[HSE06] ordered Hf0.5Zr0.5O2 (Pc), Y_{Zr}-V_{O} pair, ordered alloy, ground-state structure in each charge state (remark: not checked against measurements): E(2+/+) - E_VBM = 0.43 eV, pressure dependence of the (+2/+1) level above EV, d(ET − EV)/dP = -5 meV/GPa, pressure coefficient of the depth of the (+2/+1) charge transition level below the conduction band edge = 16 meV/GPa